{"compound": "gaseous [VI4]2", "method": "PBE0-D3(BJ)", "remark": "a ground state's spin is unsure", "R(V-I), central atom-ligand [angstrom]": 2.487, "central V atomic charge from intrinsic atomic orbitals [e]": 0.82, "net atomic charge of the central vanadium atom by Bader partitioning [e]": 1.45, "d(M···M), M = central atom [angstrom]": 5.312}